DFT results

## *COH → *CO + *H over Rh(111)
harmonic transition-state theory on rev-vdW-DF2 results
remark: this method missed its lab check on barriers
log10 of the forward rate constant in s⁻¹ (200 °C): 3.8
log10 of the forward rate constant in s⁻¹ (300 °C): 5.3
log10 of the forward rate constant in s⁻¹ (400 °C): 6.4
log10 of the backward rate constant in s⁻¹ (300 °C, per site at unit coverages): -1.7

## reaction Ni(acac)* + H* → Ni* + Hacac* on Si-terminated NiSi2(111), Hacac: acetylacetone (enol), acac: acetylacetonate
harmonic transition-state theory on optB88-vdW//rev-vdW-DF2 results
remark: the same calculation in rev-vdW-DF2 missed its lab check on barriers; the barrier may be far too high, as the path may not begin at the reactant's lowest pose; only an estimate, as no saddle converged
log10 of the forward rate constant in s⁻¹ (200 °C, per site at unit coverages): -2.6
log10 of the forward rate constant in s⁻¹ (300 °C, per site at unit coverages): 0.5
log10 of the forward rate constant in s⁻¹ (400 °C, per site at unit coverages): 2.6
log10 of the backward rate constant in s⁻¹ (300 °C, per site at unit coverages): 5.3

## SiO* dissociation to O* and Si* on the Al/Sc-terminated Al3Sc(111) surface
harmonic transition-state theory on RPBE//rev-vdW-DF2 results
log10 of the forward rate constant in s⁻¹ (200 °C): 10.8
log10 of the forward rate constant in s⁻¹ (300 °C): 11.1
log10 of the forward rate constant in s⁻¹ (400 °C): 11.3
log10 of the backward rate constant in s⁻¹ (300 °C, per site at unit coverages): 0.5
log10 of the reaction probability per collision from the gas (300 °C): 0.0

## elementary step BH2N(CH3)2* + * → N(CH3)2* + BH2* on W(110)
harmonic transition-state theory on r²SCAN+rVV10//rev-vdW-DF2 results
remark: the same calculation in rev-vdW-DF2 missed its lab check on barriers; the barrier may be too low, as DFT didn't follow the whole path
log10 of the forward rate constant in s⁻¹ (200 °C): 2.3
log10 of the forward rate constant in s⁻¹ (300 °C): 4.4
log10 of the forward rate constant in s⁻¹ (400 °C): 5.9
log10 of the backward rate constant in s⁻¹ (300 °C, per site at unit coverages): 4.6
log10 of the reaction probability per collision from the gas (300 °C): 0.0

## bond cleavage in Ta(NH3)Br* yielding Ta(NH3)* + Br* on ε-TaN(10-11) terminated by N atoms
harmonic transition-state theory on rev-vdW-DF2 results
remark: this method missed its lab check on barriers
log10 of the forward rate constant in s⁻¹ (200 °C): 10.1
log10 of the forward rate constant in s⁻¹ (300 °C): 10.7
log10 of the forward rate constant in s⁻¹ (400 °C): 11.0
log10 of the backward rate constant in s⁻¹ (300 °C, per site at unit coverages): 10.5

## SiClF* ⟶ SiF* + Cl* at the Si-terminated (011) facet of RhSi (MnP structure type, lattice constants b < a < c)
harmonic transition-state theory on optB88-vdW//rev-vdW-DF2 results
remark: the same calculation in rev-vdW-DF2 missed its lab check on barriers
log10 of the forward rate constant in s⁻¹ (200 °C): 9.0
log10 of the forward rate constant in s⁻¹ (300 °C): 9.7
log10 of the forward rate constant in s⁻¹ (400 °C): 10.2
log10 of the backward rate constant in s⁻¹ (300 °C, per site at unit coverages): 9.6

## the reaction Ru(dmpd)* + O* → Ru(CH3C(CH)CHC(CH2)CH3)* + OH* on Ru(0001), dmpd: 2,4-dimethylpentadienyl
harmonic transition-state theory on r²SCAN+rVV10//rev-vdW-DF2 results
remark: the same calculation in rev-vdW-DF2 missed its lab check on barriers
log10 of the forward rate constant in s⁻¹ (200 °C, per site at unit coverages): -7.5
log10 of the forward rate constant in s⁻¹ (300 °C, per site at unit coverages): -3.8
log10 of the forward rate constant in s⁻¹ (400 °C, per site at unit coverages): -1.1
log10 of the backward rate constant in s⁻¹ (300 °C, per site at unit coverages): -0.4

## the reaction SiFI3* → SiI3* + F* on Si-terminated C54-TiSi2(111)
harmonic transition-state theory on rev-vdW-DF2 results
remark: this method missed its lab check on barriers; the path may rise further; only an estimate, as no saddle converged; further bonds break past the saddle
log10 of the forward rate constant in s⁻¹ (200 °C): 9.3
log10 of the forward rate constant in s⁻¹ (300 °C): 9.8
log10 of the forward rate constant in s⁻¹ (400 °C): 10.2
log10 of the backward rate constant in s⁻¹ (300 °C, per site at unit coverages): 2.9
log10 of the reaction probability per collision from the gas (300 °C): -2.0

## elementary step Al(N(CH3)2)2F* → Al(N(CH3)2)2* + F* over the Al–Ir-terminated (110) surface of IrAl
harmonic transition-state theory on RPBE//rev-vdW-DF2 results
log10 of the forward rate constant in s⁻¹ (200 °C): 4.7
log10 of the forward rate constant in s⁻¹ (300 °C): 6.3
log10 of the forward rate constant in s⁻¹ (400 °C): 7.4
log10 of the backward rate constant in s⁻¹ (300 °C, per site at unit coverages): 11.8
log10 of the reaction probability per collision from the gas (300 °C): -1.8

## formation of N(CH3)2* and NH2* from (CH3)2NNH2* on the Mo/N-terminated (001) facet of β-phase Mo2N
harmonic transition-state theory on RPBE//rev-vdW-DF2 results
log10 of the forward rate constant in s⁻¹ (200 °C): 11.5
log10 of the forward rate constant in s⁻¹ (300 °C): 11.8
log10 of the forward rate constant in s⁻¹ (400 °C): 12.0
log10 of the backward rate constant in s⁻¹ (300 °C, per site at unit coverages): -4.7
log10 of the reaction probability per collision from the gas (300 °C): -2.2

## Al(C2H5)3* → Al(C2H5)2* + C2H5* on acac-precovered, Al-terminated θ-CuAl2(001) (1.1 acac/nm²), 1.83 nm² cell, acac: acetylacetonate
harmonic transition-state theory on optB88-vdW//rev-vdW-DF2 results
remark: the same calculation in rev-vdW-DF2 missed its lab check on clean surfaces' barriers; the surface itself rearranges; it may split as it lands; may be too fast, as any rise to the separated fragments isn't counted
log10 of the forward rate constant in s⁻¹ (200 °C): 10.0
log10 of the forward rate constant in s⁻¹ (300 °C): 10.5
log10 of the forward rate constant in s⁻¹ (400 °C): 10.9

## reaction CH3C(CH2)CH3* → CH3C(CH2)CH2* + H* on Al-terminated RuAl(100) precovered with 1.9 tmm per nm², 1.07 nm² cell, tmm: trimethylenemethane
harmonic transition-state theory on optB88-vdW//rev-vdW-DF2 results
remark: the same calculation in rev-vdW-DF2 missed its lab check on clean surfaces' barriers
log10 of the forward rate constant in s⁻¹ (200 °C): 3.5
log10 of the forward rate constant in s⁻¹ (300 °C): 5.2
log10 of the forward rate constant in s⁻¹ (400 °C): 6.4
log10 of the backward rate constant in s⁻¹ (300 °C, per site at unit coverages): 1.0

## reaction Mo(N(CH3)2)4* → Mo(N(CH3)2)3* + N(CH3)2* on Mo(110) precovered with 1.7 N(CH3)2 per nm², A = 1.75 nm²
harmonic transition-state theory on r²SCAN+rVV10//rev-vdW-DF2 results
remark: the same calculation in rev-vdW-DF2 missed its lab check on clean surfaces' barriers; may be too fast, as any rise to the separated fragments isn't counted
log10 of the forward rate constant in s⁻¹ (200 °C): 12.3
log10 of the forward rate constant in s⁻¹ (300 °C): 12.4
log10 of the forward rate constant in s⁻¹ (400 °C): 12.5
log10 of the reaction probability per collision from the gas (300 °C, if the layer doesn't block it): 0.0

## the reaction CH2NH* → CH2N* + H* on Co(0001)
harmonic transition-state theory on rev-vdW-DF2 results
remark: this method missed its lab check on barriers
log10 of the forward rate constant in s⁻¹ (200 °C): 6.8
log10 of the forward rate constant in s⁻¹ (300 °C): 7.9
log10 of the forward rate constant in s⁻¹ (400 °C): 8.8
log10 of the backward rate constant in s⁻¹ (300 °C, per site at unit coverages): 3.0
log10 of the reaction probability per collision from the gas (300 °C): 0.0

## surface reaction SiI(ads) + H(ads) → HI(ads) + Si(ads) on Si-terminated IrSi(011) (lattice parameters b < a < c)
harmonic transition-state theory on RPBE//rev-vdW-DF2 results
remark: an adsorbate has partly split; no saddle, and the path may rise further
log10 of the forward rate constant in s⁻¹ (200 °C, per site at unit coverages): 1.9
log10 of the forward rate constant in s⁻¹ (300 °C, per site at unit coverages): 4.0
log10 of the forward rate constant in s⁻¹ (400 °C, per site at unit coverages): 5.4

## elementary step Ti(HBr)(NH2)Br2* → Ti(NH2)Br2* + HBr* on TiN(100) with mixed N/Ti termination
harmonic transition-state theory on r²SCAN+rVV10//rev-vdW-DF2 results
remark: the same calculation in rev-vdW-DF2 missed its lab check on barriers; freeing the products takes more than this barrier; only an estimate, as no saddle converged; a reactant or product has no intact minimum
log10 of the forward rate constant in s⁻¹ (200 °C): 9.8
log10 of the forward rate constant in s⁻¹ (300 °C): 10.4
log10 of the forward rate constant in s⁻¹ (400 °C): 10.8

## the reaction W(CH3C(CH2)(CH3)N)* → W* + CH3C(CH2)(CH3)N* on Si-terminated tetragonal WSi2(112)
harmonic transition-state theory on RPBE//rev-vdW-DF2 results
remark: the saddle has no imaginary mode on a rigid slab; the barrier may be too low, as DFT didn't follow the whole path; a much lower path may exist; an earlier saddle may be higher
log10 of the forward rate constant in s⁻¹ (200 °C): -9.7
log10 of the forward rate constant in s⁻¹ (300 °C): -5.9
log10 of the forward rate constant in s⁻¹ (400 °C): -3.3
log10 of the backward rate constant in s⁻¹ (300 °C, per site at unit coverages): 2.8

## the reaction TaCl* + H* → Ta* + HCl* on Si-terminated TaSi2(10-12)
harmonic transition-state theory on r²SCAN+rVV10//rev-vdW-DF2 results
remark: the same calculation in rev-vdW-DF2 missed its lab check on barriers
log10 of the forward rate constant in s⁻¹ (200 °C, per site at unit coverages): -21.4
log10 of the forward rate constant in s⁻¹ (300 °C, per site at unit coverages): -15.3
log10 of the forward rate constant in s⁻¹ (400 °C, per site at unit coverages): -11.1
log10 of the backward rate constant in s⁻¹ (300 °C, per site at unit coverages): 9.7

## surface reaction Al(N(CH3)2)3(ads) + Ta(CH3)3Cl2(ads) → Al(N(CH3)2)3Cl(ads) + Ta(CH3)3Cl(ads) on Al-terminated Al3Ta(110)
harmonic transition-state theory on optB88-vdW//rev-vdW-DF2 results
remark: the same calculation in rev-vdW-DF2 missed its lab check on barriers; an adsorbed state has a lower form, perhaps behind a barrier
log10 of the forward rate constant in s⁻¹ (200 °C, per site at unit coverages): 4.4
log10 of the forward rate constant in s⁻¹ (300 °C, per site at unit coverages): 5.3
log10 of the forward rate constant in s⁻¹ (400 °C, per site at unit coverages): 6.0

## elementary step *PtO → *Pt + *O on Pt(111)
harmonic transition-state theory on RPBE//rev-vdW-DF2 results
remark: the barrier may be far too high, as the path may not begin at the reactant's lowest pose
log10 of the forward rate constant in s⁻¹ (200 °C): -0.5
log10 of the forward rate constant in s⁻¹ (300 °C): 1.7
log10 of the forward rate constant in s⁻¹ (400 °C): 3.3
log10 of the backward rate constant in s⁻¹ (300 °C, per site at unit coverages): 6.2

## *CHCO → *CHC + *O over Cu(111)
harmonic transition-state theory on RPBE//rev-vdW-DF2 results
log10 of the forward rate constant in s⁻¹ (200 °C): -16.5
log10 of the forward rate constant in s⁻¹ (300 °C): -11.6
log10 of the forward rate constant in s⁻¹ (400 °C): -8.1
log10 of the backward rate constant in s⁻¹ (300 °C, per site at unit coverages): 1.5

## the reaction SiBr2Cl* → SiBr2* + Cl* on Si-terminated NbSi2(10-12)
harmonic transition-state theory on r²SCAN+rVV10//rev-vdW-DF2 results
remark: the same calculation in rev-vdW-DF2 missed its lab check on barriers
log10 of the forward rate constant in s⁻¹ (200 °C): 9.9
log10 of the forward rate constant in s⁻¹ (300 °C): 10.3
log10 of the forward rate constant in s⁻¹ (400 °C): 10.6
log10 of the backward rate constant in s⁻¹ (300 °C, per site at unit coverages): 6.7

## the reaction Al(CH3CH(CH2)CH3)I* → AlI* + CH3CH(CH2)CH3* on Al-terminated γ-TiAl(110)
harmonic transition-state theory on optB88-vdW//rev-vdW-DF2 results
remark: the same calculation in rev-vdW-DF2 missed its lab check on barriers
log10 of the forward rate constant in s⁻¹ (200 °C): 7.8
log10 of the forward rate constant in s⁻¹ (300 °C): 8.6
log10 of the forward rate constant in s⁻¹ (400 °C): 9.2
log10 of the backward rate constant in s⁻¹ (300 °C, per site at unit coverages): 11.3

## elementary step CH2CH* + * → CH2* + CH* on Ir(111)
harmonic transition-state theory on r²SCAN+rVV10//rev-vdW-DF2 results
remark: the same calculation in rev-vdW-DF2 missed its lab check on barriers
log10 of the forward rate constant in s⁻¹ (200 °C): 1.9
log10 of the forward rate constant in s⁻¹ (300 °C): 3.9
log10 of the forward rate constant in s⁻¹ (400 °C): 5.4
log10 of the backward rate constant in s⁻¹ (300 °C, per site at unit coverages): 0.1

## dissociation of SiHI* into SiH* and I* on Si-terminated hexagonal MoSi2(10-11)
harmonic transition-state theory on optB88-vdW//rev-vdW-DF2 results
remark: the same calculation in rev-vdW-DF2 missed its lab check on barriers; the surface itself rearranges
log10 of the forward rate constant in s⁻¹ (200 °C): 8.8
log10 of the forward rate constant in s⁻¹ (300 °C): 9.4
log10 of the forward rate constant in s⁻¹ (400 °C): 9.9
log10 of the backward rate constant in s⁻¹ (300 °C, per site at unit coverages): 5.1

## reaction CoCp(CO)* → Co(CO)* + (Cp)* on Al/Co-terminated CoAl(110)
harmonic transition-state theory on r²SCAN+rVV10//rev-vdW-DF2 results
remark: the same calculation in rev-vdW-DF2 missed its lab check on barriers; the energy of spin polarization is rev-vdW-DF2's; may be too high, as its change with spin is borrowed; DFT didn't follow the whole path; the slab's lower magnetic state isn't used
log10 of the forward rate constant in s⁻¹ (200 °C): -1.5
log10 of the forward rate constant in s⁻¹ (300 °C): 1.1
log10 of the forward rate constant in s⁻¹ (400 °C): 2.9
log10 of the backward rate constant in s⁻¹ (300 °C, per site at unit coverages): 9.9

## the reaction C2H2* → CHC* + H* on Ni/Si-terminated NiSi(111)
harmonic transition-state theory on r²SCAN+rVV10//rev-vdW-DF2 results
remark: the same calculation in rev-vdW-DF2 missed its lab check on barriers
log10 of the forward rate constant in s⁻¹ (200 °C): -6.0
log10 of the forward rate constant in s⁻¹ (300 °C): -2.6
log10 of the forward rate constant in s⁻¹ (400 °C): -0.2
log10 of the backward rate constant in s⁻¹ (300 °C, per site at unit coverages): 2.8
log10 of the reaction probability per collision from the gas (300 °C): 0.0

## the reaction SiH2F* → SiHF* + H* on Ru/Si-terminated CsCl-type RuSi(110)
harmonic transition-state theory on r²SCAN+rVV10//rev-vdW-DF2 results
remark: the same calculation in rev-vdW-DF2 missed its lab check on barriers
log10 of the forward rate constant in s⁻¹ (200 °C): 7.2
log10 of the forward rate constant in s⁻¹ (300 °C): 8.4
log10 of the forward rate constant in s⁻¹ (400 °C): 9.2
log10 of the backward rate constant in s⁻¹ (300 °C, per site at unit coverages): 10.3

## dissociation of adsorbed cyclo[C(CH2CH3)(SiI3)CHCHCHCH] into adsorbed EtCp and SiI3 on the Ni-terminated δ-Ni2Si(100) surface (lattice parameters b < a < c)
harmonic transition-state theory on optB88-vdW//rev-vdW-DF2 results
remark: the same calculation in rev-vdW-DF2 missed its lab check on barriers; the path may rise further; only an estimate, as no saddle converged; further bonds break past the saddle
log10 of the forward rate constant in s⁻¹ (200 °C): 9.4
log10 of the forward rate constant in s⁻¹ (300 °C): 9.8
log10 of the forward rate constant in s⁻¹ (400 °C): 10.2
log10 of the backward rate constant in s⁻¹ (300 °C, per site at unit coverages): -11.0
log10 of the reaction probability per collision from the gas (300 °C): 0.0

## transfer of one fluorine atom from adsorbed Al(N(CH3)2)F2 to the Al/Ni-terminated NiAl(110) surface leaving adsorbed Al(N(CH3)2)F
harmonic transition-state theory on optB88-vdW//rev-vdW-DF2 results
remark: the same calculation in rev-vdW-DF2 missed its lab check on barriers
log10 of the forward rate constant in s⁻¹ (200 °C): 5.3
log10 of the forward rate constant in s⁻¹ (300 °C): 6.8
log10 of the forward rate constant in s⁻¹ (400 °C): 7.8
log10 of the backward rate constant in s⁻¹ (300 °C, per site at unit coverages): 12.4
log10 of the reaction probability per collision from the gas (300 °C): 0.0